First-principles data

| crystal | space group | system | theory | frequency below which heat is carried (50%) [cm-1] | frequency below which heat is carried (90%) [cm-1] |
|---|---|---|---|---|---|
| LaAlTeO6 | P-31c | at 600 K | r2SCAN meta-GGA | 70 | 244 |
| rhombohedral Ba4Nb2WO12 | R3m | temp. 300 K | r2SCAN meta-GGA | 54 | 273 |
| tetragonal Rb2Cu2TiS4 | P42/mcm | temp. 300 K | r2SCAN meta-GGA | 44 | 116 |
| cubic ordered In0.75Al0.25Sb | P-43m | temp. 600 K | r2SCAN+rVV10 | 31 | 67 |
| tetragonal ordered Mg0.5Cd0.25Zn0.25Se | I-42m | temp. 300 K | r2SCAN+rVV10 | 34 | 96 |
| L12 Fe3Ga | - | temp. 300 K | r2SCAN meta-GGA | 152 | 231 |
| CdGaPS | R3m | at 300 K | r2SCAN meta-GGA | 48 | 111 |
| rhombohedral KYS2 | R-3m | temp. 600 K | r2SCAN+rVV10 | 78 | 153 |
| orthorhombic VSbSe3 | Pnma | temp. 300 K | r2SCAN+rVV10 | 36 | 102 |
| Mg6MnSe8 | Fm-3m | at 600 K | r2SCAN meta-GGA | 56 | 147 |
| orthorhombic CaCrB3O7 | Cmme | temp. 600 K | r2SCAN+U | 152 | 644 |
| trigonal EuCuTeO6 | P-31c | temp. 300 K | r2SCAN meta-GGA | 68 | 185 |
| trigonal CsW3Cl9 | P-3 | temp. 600 K | r2SCAN+U+rVV10 | 21 | 60 |
| Al5P3S3 | Pmm2 | at 300 K | r2SCAN meta-GGA | 76 | 182 |
| Mg4Nb2O9 | P-3c1 | at 300 K | r2SCAN meta-GGA | 85 | 160 |
| triclinic Ba2Cu2GaF12 | P-1 | temp. 300 K | r2SCAN meta-GGA | 45 | 202 |
| CsTbCdSe3 | Cmcm | at 600 K | r2SCAN+rVV10 | 36 | 120 |
| chalcopyrite MgSnP2 | - | temp. 300 K | r2SCAN meta-GGA | 44 | 103 |
| Na5NpO6 | C2/m | at 300 K | r2SCAN meta-GGA | 62 | 476 |
| MnFe4SiB2 | I4/mcm | at 600 K | r2SCAN meta-GGA | 106 | 227 |
| 4H-Ge | P63/mmc | temp. 300 K | r2SCAN meta-GGA | 59 | 143 |
| orthorhombic Li3FeF6 | - | temp. 300 K | r2SCAN+U | 58 | 161 |
| WAl4 | Cm | at 300 K | r2SCAN meta-GGA | 65 | 165 |
| orthorhombic SrSc2O4 | Cmcm | temp. 300 K | r2SCAN meta-GGA | 88 | 252 |
| rhombohedral RbPrSe2 | R-3m | temp. 300 K | r2SCAN+rVV10 | 53 | 107 |
| MgIn2GeN4 | I-42m | at 300 K | r2SCAN meta-GGA | 80 | 139 |
| gadolinite (Y2Be2FeSi2O10) | - | temp. 300 K | r2SCAN+U | 74 | 236 |
| defect chalcopyrite CoGa2S4 | - | temp. 300 K | r2SCAN meta-GGA | 54 | 101 |
| tetragonal Ba3Hf2O7 | I4/mmm | temp. 300 K | r2SCAN meta-GGA | 61 | 297 |
| orthorhombic ZrSiTe4 | Cmc21 | temp. 300 K | r2SCAN+rVV10 | 38 | 75 |
| orthorhombic MgCoPdO4 | Imma | temp. 300 K | r2SCAN+U | 69 | 160 |
| monoclinic AgCoF5 | C2/c | temp. 300 K | r2SCAN+U | 65 | 338 |